Simulation summary

1. CsNa2Bi in Fm-3m, (110) surface, 5.7 Å film: HSE06 ionisation energy 2.18 eV
2. Ta3Nb2VAs3P3 in C2: LDA (remark: doubtful: it includes the strain energy of another functional's geometry) enthalpy of formation -0.81 eV atom⁻¹
3. orthorhombic Co4GaMn2V in Amm2: SevenNet-l3i5 (machine-learned potential) (remark: doubtful: it relaxed to a cell whose proportions differ from the given one's by over 8%) volume 11.5 Å^3/atom
4. rhombohedral Ru4Ti3W in R-3m: optB88-vdW mean density of states in a window of roughly ±0.4 eV centred on EF 1.157 states/eV per atom